First-principles data

r2SCAN-D4//rev-vdW-DF2 gives solid In(C5H10NOS)3 (C5H10NOS has SMILES CCN(CC)C(=O)[S-]) (molecular crystal, space group P-1, 2 formula units per primitive cell) (remark: the same calculation in rev-vdW-DF2 missed its lab check on differences between like compounds) a sublimation energy at 0 K without ZPE of 169.6 kJ mol⁻¹, a Δ_subH at 298 K of 165.3 kJ mol⁻¹ and a D4 dispersion correction to the static sublimation energy of 100.0 kJ mol⁻¹.

ωB97M-V//PBE0-D3(BJ) predicts that the gas-phase reaction As(nPr)3 → AsH(nPr)2 + propene (remark: not checked against measurements) has a ΔH‡_298K for a single step of 279.0 kJ mol⁻¹, a Δ‡G (one step, 298 K, 1 bar) of 276 kJ mol⁻¹, a Δ‡G (one step, 500 K, 1 bar) of 274 kJ mol⁻¹ and a Δ‡G (one step, 700 K, 1 bar) of 270 kJ mol⁻¹.

ωB97X-D3(BJ) predicts that gaseous SO2Br⁺ (singlet, rearranged, cation of: bromodioxosulfur) has a zero-point energy correction of 0.244 eV.

r2SCAN+rVV10 predicts that the band of the skeletal bend at CH bonded to two C (mixed with the skeletal bend at CH bonded to two C and Cu; the 4th highest in wavenumber of 5 such; one mode per cell) at the reacting site after the step aniline → NHPh* + H* (aniline dissociates at a bond to H) on Cu(111) with no preadsorbed species (0.9 nm² per periodic cell) (remark: such values missed their lab check in r2SCAN+rVV10; the product may have lower forms) has a harm. freq. of 621 1/cm and a harmonic band position after H → D exchange of 595 1/cm.

r2SCAN+rVV10 gives EtCOOH adsorbed on bare cubic TaN(100), distorted (0.65 intact molecules per nm²) (remark: the thin slab distorts; the surface is metastable, as it has a lower form; at best metastable, as a reacted form is lower in r2SCAN+rVV10) a net QTAIM charge of the adsorbate of -0.38 e and a change in surface work function due to the adsorbate of -0.27 eV.

r2SCAN+rVV10 gives a single W adatom on W(110) with Ru in a quarter of its top layer (remark: the added element's arrangement is assumed) a shortest adatom–Ru bond length at the global-minimum site of 2.36 Å, a height above the topmost atom of the clean surface at the most stable adsorption site of 1.60 Å, an atoms-in-molecules (AIM) charge at the lowest-energy site of -0.03 e and a Hirshfeld spin moment (absolute value) of the adsorbed atom at its global-minimum adsorption site of 0.00 μ_B.

RPBE ΔSCF on r2SCAN+rVV10 geometries gives a Hf atom (bonded to 4 O) of gaseous tetraethoxohafnium (Hf(OEt)4) (molecule in vacuo) (remark: its lab check passed, but lacked some of these elements; less sure for a transition metal in a compound) a XPS chemical shift of Hf 4f7/2 vs. Hf bonded to 4 Cl in HfCl4(g) of -2.85 eV.

RPBE//r2SCAN+rVV10 predicts that the etch step (*Ge)(*GeH)(*Si)Si(OH) + HF(g) → (*Ge)(*GeH)SiF(OH) + *SiH (HF breaking the Si-Si back bond) on OH/H-terminated Si0.5Ge0.5(100) (OH on Si and H on Ge in each dimer, alternating sides of the row) (initial coordination shell of Si: O at 1.66 Å, Si at 2.36 Å, two Ge at 2.40 and 2.47 Å, rupture of the 2.36 Å bond, supercell area 1.22 nm²) (remark: r2SCAN+rVV10 missed its lab check on barriers; one random arrangement of the alloy) has an E(TS) − E(adsorbed reactants) of 1.77 eV, a transition-state energy relative to the separated reactants of 1.41 eV and a reverse activation energy of 1.92 eV.

ωB97X-D3(BJ) gives gaseous NbFCl4⁻ (doublet, anion of: tetrachlorofluoroniobium) a Nb Hirshfeld charge of 0.62 e, a F Hirshfeld charge of -0.26 e, a least positive chlorine partial atomic charge (Hirshfeld) of -0.39 e, a maximum Hirshfeld partial charge among the Cl atoms of -0.29 e, a Hirshfeld ρs(Nb) of 0.81 and a Hirshfeld ρs(F) of 0.00.

rev-vdW-DF2//r2SCAN+rVV10 gives MoCl5 adsorbed on a full inhibitor layer of aniline (bound by aniline → C6H6N* + ½ H2; 1.9 per nm²) on Ru (0001), bare (in-plane cell area 1.57 nm²) (remark: not checked against measurements; its electronic state is in doubt; the inhibitors move aside, over an unknown barrier) a molecular adsorption energy (negative if bound) of -3.86 eV.

RPBE//r2SCAN+rVV10 gives the reaction SiCl2(g) → SiCl2* (addition to dangling bonds; one Si atom bonds to the bare site) at a bare Si atom at a step's edge on otherwise H-covered 4H-SiC(000-1) with bilayer steps (a neighbouring Si bears H, 2.62 nm² cell) (remark: not checked against measurements) an energy change on going from the separated reactants to the product of -1.03 eV.

rev-vdW-DF2 predicts that the reaction 2 Ni(EtCp)2(g) + 1/2 Si2Cl6(g) + 7/2 H2(g) → Ni2Si(s) + 4 EtCpH(g) + 3 HCl(g) (EtCpH: 1-ethylcyclopentadiene) (remark: this method missed its lab check, putting depositions too far uphill) has a reaction energy from total electronic energies of -1.27 eV, a free energy change of the reaction at 200 °C, 1 bar of each gas of -1.99 eV, a free energy change of the reaction at 300 °C, 1 bar of each gas of -2.18 eV and a free energy change of the reaction at 400 °C, 1 bar of each gas of -2.38 eV.

DFT (PBEsol) predicts that w-AlN:La with La at 25% of cation sites (cell and ions relaxed to zero stress, single Al36La12N48 SQS cell) (remark: the same calculation in r2SCAN+rVV10 missed its lab check) has a thickness coupling coefficient kt² of 4.0 %.

DFT (r2SCAN) gives O at the Cu(111)/C-terminated 3C-SiC(-1-1-1) coincidence interface (one impurity atom per 0.72 nm², near-coincidence match of 13:9 surface cells, in-plane rotation 13.9°, misfit accommodated by straining SiC -1.4% and -1.4%) (remark: this method missed its lab check; an idealized interface, with no sites tried inside the SiC; includes a transfer of charge that parted faces wouldn't have) a ΔW_sep per solute atom (Rice-Wang), solute on the SiC fracture surface, negative for embrittlement of -0.20 eV and a W_sep(segregated) − W_sep(clean) per unit area, solute on the SiC fracture surface of -0.04 J/m^2.

r2SCAN+rVV10 gives tetragonal (P42/nmc) HfO2 with Ce on 12.5% of the cation sites, the dopants occupying adjacent cation planes in turn, normal to the c axis of the polar phase (Hf28Ce4O64 cell at its equilibrium lattice parameters) (remark: not checked against measurements; the tetragonal cell is distorted, and is tetragonal only on average) an ε∞ (mean) of 5.08.

ωB97M(2)//PBE0-D3(BJ) predicts that the gas-phase reaction SiMe2Cl2 + NH3 → SiMe2Cl(NH2) + HCl has a ΔrH(298 K) of 36.1 kJ mol⁻¹.